DFT results

hexagonal ZrPdGa (space group P-6m2) / r2SCAN / Ga 4p electron count per atom (filled states) 2.4 / gallium 4p band centre (filled states only, Fermi level at zero) -2.64 eV
tetragonal Sc2MgMn (space group P4/mmm) / r2SCAN / Sc 3d electron count per atom (filled states) 2.0 / scandium 3d band centre (filled states only, Fermi level at zero) -1.20 eV / Mn 3d electron count per atom (filled states) 5.5 / manganese 3d band centre (filled states only, Fermi level at zero) -3.16 eV
orthorhombic Ce2Co3Si5 (space group Ibam) / r2SCAN / Ce 5d electron count per atom (filled states) 2.7 / cerium 5d band centre (filled states only, Fermi level at zero) -3.12 eV / Ce 4f electron count per atom (filled states) 1.0 / cerium 4f band centre (filled states only, Fermi level at zero) -0.93 eV / Co 3d electron count per atom (filled states) 8.0 / cobalt 3d band centre (filled states only, Fermi level at zero) -1.92 eV
orthorhombic YIrSb (space group Pnma) / r2SCAN / Sb 5p electron count per atom (filled states) 3.5 / antimony 5p band centre (filled states only, Fermi level at zero) -4.06 eV